When an In atom (with a share of the trapped electrons; neighbours O at 2.14, 2.19, 2.26 and 2.43 Å; nearest metal Ga at 2.67 Å; 2.54 Å from the defect) at interstitial H (charge -1; as a hydroxyl; nearest metals Ga at 2.4 Å, In at 2.5 Å, Zn at 2.6 Å, In at 2.6 Å and Ga at 3.5 Å) in amorphous InGaZnO4 (cooled at 3 K/ps) is calculated with DFT (r2SCAN) (remark: such values missed their lab check, which had only other elements; a learned potential made the glass; metals trap two of the electrons, and in HSE06 such forms are almost never as stable as charge +1; includes a lasting rearrangement of the glass), the indium-115 quadrupolar coupling C_Q is -349 MHz and the EFG asymmetry parameter η is 0.53.